## RhGeTe3 (R-3, No. 148), at 300 kelvin
r²SCAN+rVV10 results
median mean free path (MFP) of heat-conducting phonons: 180 nm
median vg of heat-carrying phonons: 2.3 km s⁻¹
median τ of heat-carrying phonons: 78 ps

## iron monoboride (Cmcm, No. 63)
DFT-r2SCAN results
mean phonon frequency ⟨ω⟩ for Fe atoms: 248 cm^-1
mean phonon frequency ⟨ω⟩ for B atoms: 582 cm^-1